Calculated properties

compound; system; theory; remark; result
C11b MoSi2 with Al substituted on Si sites at the (114)[1-10] symmetric tilt grain boundary; substituting for Si 3.1 Å from the boundary plane, one solute atom per 0.81 nm²; r2SCAN; not checked against measurements; segregation energy relative to a substitutional site in bulk MoSi2 (negative = favorable segregation) 0.10 eV
P atom replacing Mo at the coincident-lattice interface between tetragonal MoSi2(110) and the Si-terminated (111) face of 3C-SiC; one solute atom per 0.71 nm², matched at 4:9 surface cells, rotated by 0.1°, SiC strained by -2% and -2.3%; r2SCAN; "not checked against measurements; an idealized interface, with no sites tried inside the SiC"; energy change on moving the solute from a substitutional site in bulk MoSi2 to the most stable segregation site -3.50 eV